Task: estimate the r2SCAN result for wurtzite ZnO with Ca on 8.33% of the cation sites ((0001) film at -2% biaxial strain, one quasi-random Zn44Ca4O48 cell, single domain) (remark: the same calculation in r2SCAN+rVV10 missed its lab check).
Answer: effective piezoelectric coefficient d<sub>33</sub>,f of a clamped film along the film normal 4.85 pm/V

Task: estimate the PBEsol result for Ga,Nb-codoped polar orthorhombic HfO<sub>2</sub> (Pca2₁) with 12.5% Ga and 12.5% Nb on the cation sites (no applied stress, random alloy modelled by one Hf<sub>24</sub>Ga<sub>4</sub>Nb<sub>4</sub>O<sub>64</sub> SQS, single-domain, axis convention: 1 the longest axis, 3 parallel to P on the fluorite-referenced branch) (remark: not checked against measurements; functionals disagree widely).
Answer: clamped-film piezoelectric coefficient d33,f along c -4.78 pm/V

Q: What does PBEsol give for Sr-doped polar orthorhombic ZrO<sub>2</sub> (Pca2₁) with Sr on 3.12% of cation sites and charge-compensating vacancies on 1.56% of O sites (one Zr<sub>31</sub>SrO<sub>63</sub> quasi-random supercell as a single-domain (001) film, equibiaxial strain of -1%, Voigt axes set with 1 on the long axis and 3 on the polarization vector counted from the fluorite structure) (remark: not checked against measurements)?
A: The effective piezoelectric coefficient d<sub>33</sub>,f of a clamped film along the film normal is -3.36 pm/V.

Q: What does r2SCAN+rVV10 give for wurtzite AlN with Mg on 16.7% of the cation sites and Ti on 16.7% of the cation sites ((0001) film at +3% biaxial strain, one quasi-random Al32Mg8Ti8N48 cell, single domain) (remark: this method missed its lab check; functionals disagree widely)?
A: The effective piezoelectric coefficient d<sub>33</sub>,f of a clamped film along the film normal is 20.37 pm/V.

Q: What does PBEsol give for polar orthorhombic (Pca21) HfO2 with Y on 6.25% of the cation sites and Nb on 6.25% of the cation sites ((001) film at -2% biaxial strain, one quasi-random Hf28Y2Nb2O64 cell, single domain, axis 1 the long one and 3 along the polarization as counted from fluorite) (remark: not checked against measurements)?
A: The effective piezoelectric coefficient d<sub>33</sub>,f of a clamped film along the film normal is -1.86 pm/V.

Q: What does LDA give for wurtzite GaN with Sc on 16.7% of the cation sites ((0001) film at -1% biaxial strain, one quasi-random Ga40Sc8N48 cell, single domain) (remark: the same calculation in r2SCAN+rVV10 missed its lab check)?
A: The effective piezoelectric coefficient d<sub>33</sub>,f of a clamped film along the film normal is 3.01 pm/V.

Q: What does PBEsol give for polar orthorhombic (Pca21) Hf0.5Zr0.5O2 with Ca on 6.25% of the cation sites and compensating vacancies on 3.12% of the O sites ((001) film at -2% biaxial strain, one quasi-random Hf15Zr15Ca2O62 cell, single domain, axis 1 the long one and 3 along the polarization as counted from fluorite) (remark: not checked against measurements)?
A: The effective piezoelectric coefficient d<sub>33</sub>,f of a clamped film along the film normal is -1.46 pm/V.

Task: estimate the LDA result for wurtzite GaN doped with 33.3% Gd on the cation sites ((0001) monodomain film, in-plane biaxial strain 0%, a single quasi-random Ga<sub>32</sub>Gd<sub>16</sub>N<sub>48</sub> configuration) (remark: the same calculation in r2SCAN+rVV10 missed its lab check).
Answer: effective piezoelectric coefficient d<sub>33</sub>,f of a clamped film along the film normal 7.56 pm/V

Q: What does PBEsol give for Gd-doped polar orthorhombic Hf<sub>0.5</sub>Zr<sub>0.5</sub>O<sub>2</sub> (Pca2₁) with Gd on 6.25% of cation sites and charge-compensating vacancies on 1.56% of O sites (one Hf<sub>15</sub>Zr<sub>15</sub>Gd<sub>2</sub>O<sub>63</sub> quasi-random supercell as a single-domain (111) film, equibiaxial strain of -3%, Voigt axes set with 1 on the long axis and 3 on the polarization vector counted from the fluorite structure) (remark: not checked against measurements)?
A: The effective piezoelectric coefficient d<sub>33</sub>,f of a clamped film along the film normal is -5.61 pm/V.

Task: estimate the PBEsol result for wurtzite GaN doped with 8.33% B on the cation sites ((0001) monodomain film, in-plane biaxial strain +1%, a single quasi-random Ga<sub>44</sub>B<sub>4</sub>N<sub>48</sub> configuration) (remark: the same calculation in r2SCAN+rVV10 missed its lab check).
Answer: effective piezoelectric coefficient d<sub>33</sub>,f of a clamped film along the film normal 2.01 pm/V

Q: What does LDA give for Er-doped polar orthorhombic ZrO<sub>2</sub> (Pca2₁) with Er on 6.25% of cation sites and charge-compensating vacancies on 1.56% of O sites (one Zr<sub>30</sub>Er<sub>2</sub>O<sub>63</sub> quasi-random supercell as a single-domain (111) film, equibiaxial strain of 0%, Voigt axes set with 1 on the long axis and 3 on the polarization vector counted from the fluorite structure) (remark: not checked against measurements)?
A: The effective piezoelectric coefficient d<sub>33</sub>,f of a clamped film along the film normal is -1.16 pm/V.

Q: What does r2SCAN give for polar orthorhombic HfO<sub>2</sub> (space group Pca2₁) (ε<sub>biax</sub> = +2%, (001) film, monodomain, axes: 1 long, 3 along P (P = 0 in fluorite)) (remark: not checked against measurements)?
A: The effective piezoelectric coefficient d<sub>33</sub>,f of a clamped film along the film normal is -5.44 pm/V.

Q: What does r2SCAN give for AlN (wurtzite), Mg content 16.7% and Si content 16.7% of cation sites ((0001) monodomain film, in-plane biaxial strain -1%, a single quasi-random Al<sub>32</sub>Mg<sub>8</sub>Si<sub>8</sub>N<sub>48</sub> configuration) (remark: the same calculation in r2SCAN+rVV10 missed its lab check)?
A: The effective piezoelectric coefficient d<sub>33</sub>,f of a clamped film along the film normal is 3.25 pm/V.